First-principles data

- amorphous Al2O3 with 7.2 OH/nm², reaction SiMe3Cl → SiC3H9* + Cl* (SiMe3Cl = chlorotrimethylsilane), 1.11 nm² cell, gas at 10 Pa: transition-state theory on r²SCAN+rVV10 (remark: this method missed its lab check on sticking probabilities; one patch of a glass that a learned potential made; the slab has a lower form; with estimated vibrations) log10 of the attempt frequency for reaction from the adsorbed state in s⁻¹ at 250 °C 10.9, base-10 logarithm of the unimolecular rate constant from the adsorbed state in s⁻¹ at 250 °C 3.6
- amorphous SiO2 with 4.1 OH/nm², reaction O-H* + Ru(EtCp)2 → O-Ru(EtCp)* + EtCpH (Ru(EtCp)2 = bis(ethylcyclopentadienyl)ruthenium) at a full inhibitor layer of CF3COOH (bound by CF3COOH + OH* → C2O2F3* + H2O; 3.4 per nm²), 1.45 nm² cell, gas at 10 Pa: transition-state theory on r²SCAN+rVV10 (remark: not checked against measurements; a higher saddle may lie on the way; crowded by its periodic images; from a constrained structure, not a true saddle; one patch of a glass that a learned potential made; the slab has a lower form; with estimated vibrations) log10 of the attempt frequency for reaction from the adsorbed state in s⁻¹ at 250 °C 11.1, base-10 logarithm of the unimolecular rate constant from the adsorbed state in s⁻¹ at 250 °C -21.3
- Ru (0001), bare, reaction Hf(MeCp)2Me(OMe) → Hf(MeCp)2(OMe)* + Me* (Hf(MeCp)2Me(OMe) = methoxo(methyl)bis(methylcyclopentadienyl)hafnium) at a full inhibitor layer of butanal (bound by butanal → C4H7O* + ½ H2; 3.8 per nm²), 1.57 nm² cell, gas at 10 Pa: transition-state theory on r²SCAN+rVV10 (remark: not checked against measurements; with estimated vibrations) log10 of the attempt frequency for reaction from the adsorbed state in s⁻¹ at 250 °C 10.4, base-10 logarithm of the unimolecular rate constant from the adsorbed state in s⁻¹ at 250 °C -4.1
- bare TiN(100), reaction EtSH → SH* + C2H5* (EtSH = ethanethiol), 1.16 nm² cell, gas at 10 Pa: transition-state theory on r²SCAN+rVV10 (remark: this method missed its lab check on sticking probabilities; a lower path may exist; with estimated vibrations) log10 of the attempt frequency for reaction from the adsorbed state in s⁻¹ at 250 °C 13.0, base-10 logarithm of the unimolecular rate constant from the adsorbed state in s⁻¹ at 250 °C 4.7
- β-Si3N4(0001) surface terminated with 6.0 OH nm⁻² and 6.0 NH nm⁻², reaction O-[C3H9Si]* + Ru(EtCp)2 → O-Ru(EtCp)* + [C3H9Si]EtCp (Ru(EtCp)2 = bis(ethylcyclopentadienyl)ruthenium) at a full inhibitor layer of (dimethylamino)trimethylsilane (bound by SiMe3(NMe2) + H* → SiC3H9* + C2H7N; 2.0 per nm²), less one molecule per cell,, 1.50 nm² cell, gas at 10 Pa: transition-state theory on r²SCAN+rVV10 (remark: not checked against measurements; from a constrained structure, not a true saddle; the slab has a lower form; with estimated vibrations) log10 of the attempt frequency for reaction from the adsorbed state in s⁻¹ at 250 °C 13.2, base-10 logarithm of the unimolecular rate constant from the adsorbed state in s⁻¹ at 250 °C -42.5
- W (110), bare, reaction [CHO2]* + Hf(NMe2)4 → NMe2* + [CHO2]Hf(NMe2)3* (Hf(NMe2)4 = tetrakis(dimethylamido)hafnium) at a full inhibitor layer of HCOOH (bound by HCOOH → CHO2* + ½ H2; 7.4 per nm²), less one molecule per cell,, 1.48 nm² cell, gas at 10 Pa: transition-state theory on r²SCAN+rVV10 (remark: not checked against measurements; an unconfirmed saddle; with estimated vibrations) log10 of the attempt frequency for reaction from the adsorbed state in s⁻¹ at 250 °C 8.5, base-10 logarithm of the unimolecular rate constant from the adsorbed state in s⁻¹ at 250 °C -8.0
- Cu (111), bare, reaction AlMe3 → AlMe2* + Me* (AlMe3 = trimethylaluminium) at a full inhibitor layer of butanethiol (bound by BuSH → C4H9S* + ½ H2; 6.1 per nm²), less one molecule per cell,, 1.48 nm² cell, gas at 10 Pa: transition-state theory on r²SCAN+rVV10 (remark: not checked against measurements; from a constrained structure, not a true saddle; the top may be a constrained point on the way into the layer; with estimated vibrations) log10 of the attempt frequency for reaction from the adsorbed state in s⁻¹ at 250 °C 13.1, base-10 logarithm of the unimolecular rate constant from the adsorbed state in s⁻¹ at 250 °C 8.8
- Mo (110), bare, reaction Ru(tmm)(CO)3 → Ru(tmm)(CO)2* + CO* (Ru(tmm)(CO)3 = tricarbonyl(trimethylenemethane)ruthenium) at a full inhibitor layer of acetic acid (bound by AcOH → C2H3O* + O* + ½ H2; 3.9 per nm²), less one molecule per cell,, 1.54 nm² cell, gas at 10 Pa: transition-state theory on r²SCAN+rVV10 (remark: not checked against measurements; from a constrained structure, not a true saddle; the inhibitors move aside, over an unknown barrier; the top may be a constrained point on the way into the layer; with estimated vibrations) log10 of the attempt frequency for reaction from the adsorbed state in s⁻¹ at 250 °C 13.1, base-10 logarithm of the unimolecular rate constant from the adsorbed state in s⁻¹ at 250 °C -0.6
- amorphous HfO2 with 6.7 OH/nm², reaction O-H* + HfCp(NMe2)3 → O-Hf(C5H5)(NMe2)2* + HNMe2 (HfCp(NMe2)3 = (cyclopentadienyl)tris(dimethylamido)hafnium) at a full inhibitor layer of methanethiol (bound by MeSH + OH* → CH3S* + H2O; 3.3 per nm²), 1.19 nm² cell, gas at 10 Pa: transition-state theory on r²SCAN+rVV10 (remark: not checked against measurements; a spectator ligand has slipped on or left its metal; one patch of a glass that a learned potential made; the top may be a constrained point on the way into the layer; with estimated vibrations) log10 of the attempt frequency for reaction from the adsorbed state in s⁻¹ at 250 °C 8.1, base-10 logarithm of the unimolecular rate constant from the adsorbed state in s⁻¹ at 250 °C -8.6